crystal & symmetry & system & functional & remark & lattice thermal conductivity parallel to c (300 K) [W/m·K] & lab value \\
\hline
In$_{5}$P$_{4}$As & No. 160 & - & PBEsol & doubtful & 25.44 & - \\
LiBeP (lithium beryllium phosphide) & No. 129 & -0.75% strain applied along the [001] axis & PBEsol & doubtful & 6.075 & - \\
GaAl$_{2}$N$_{3}$ (gallium aluminum nitride) & No. 139 & external pressure of 5 GPa & PBEsol & doubtful & 24.33 & - \\
ZrSiO$_{4}$ & No. 119 & - & PBEsol & doubtful & 4.701 & ZrSiO4 (zircon, I41/amd): thermal conductivity 4.05 W/(m K) (single crystal, along c, 311 K, natural mineral, high vacuum apparatus) \\